Crystal & Symmetry & Functional & Result \\
\hline
Br3ClCu2KTl & No. 1 & DFT-r2SCAN & hole conductivity effective mass (directional harmonic mean) 2.007 m_0; Γ-point frequency of the computational cell's topmost phonon branch 354.7 cm⁻¹; mixing energy relative to KTlCu2Cl4 and KTlCu2Br4 in the I222 structure 2.104 meV/atom \\
indium cadmium bismuth bromide InCdBiBr6 & No. 149 & EV93 & hole conductivity effective mass (directional harmonic mean) 0.755 m_0 \\